Computed values

- reduced-density amorphous InGaZnO4 (ρ = 5.53 g cm⁻³), O atom (of a hydroxyl; neighbours Zn at 2.12 Å (which has 4 O), In at 2.17 Å (5 O), In at 2.21 Å (6 O); H at 0.986 Å; 0.99 Å from the defect) at interstitial H (charge +1; as a hydroxyl; nearest metals In at 2.5 Å, Zn at 2.6 Å, In at 2.6 Å, Zn at 2.7 Å and Ga at 2.9 Å): HSE06 on r2SCAN geometries (remark: such values missed their lab check; a learned potential made the glass; includes a lasting rearrangement of the glass) quadrupole coupling C_Q of ¹⁷O -4.63 MHz, field-gradient asymmetry η 0.36